monoclinic WAl (space group No. 12), with the lattice vectors of TiAl by GGA-PBE => electronic DOS in a window of about ±0.2 eV centered on the Fermi energy 0.685 states/eV per atom
In6GeS (space group P-6m2), at 2 GPa by LDA => theoretical E_gap 0.00 eV
cubic ordered Ge0.125Sn0.875 (space group No. 215), uniaxial strain ε = +0.8% along [110] by r²SCAN => atomic volume 33.8 Å³ per atom
B2 TiCo (space group Pm-3m), -1.5% uniaxial strain along [111] by PET-OMat-S (machine-learned potential) => atomic volume 13.2 Å³ per atom
MoSSe, two-dimensional crystal by revPBE => average two-dimensional elastic modulus E2D 109.1 N/m
ordered In0.5Ga0.5Te, two-dimensional crystal by PBE+D3(BJ) (remark: without LO-TO splitting) => ω_max(Γ) 248 cm-1
cubic Laves phase HfCo2, uniaxial strain ε = +3% along [001] by GGA-PBE => net spin moment 0.45 μ_B/atom
orthorhombic TiVSi4 (space group No. 22), biaxially strained by +1% in the (100) plane by LDA => electronic DOS in a window of about ±0.2 eV centered on the Fermi energy 0.350 states/eV per atom
GaScO3 (space group R3c), +0.8% uniaxial strain along [11-20] by PET-OMAD-S (machine-learned potential) => total energy per atom referenced to zero strain 0.446 meV per atom, tension-positive uniaxial stress 1.682 GPa
zinc-blende indium(III) nitride, uniaxial strain ε = +3% along [110] by GGA-PBE => total energy per atom referenced to zero strain 6.044 meV per atom, tension-positive uniaxial stress 3.929 GPa
Sr2CaHf2O7 (space group I4mm), on the lattice of Sr2CaTi2O7 by r²SCAN => theoretical E_gap 4.42 eV
tetragonal ordered Ge0.5Sn0.5O (space group No. 99) by LDA => theoretical Eg (direct) 1.712 eV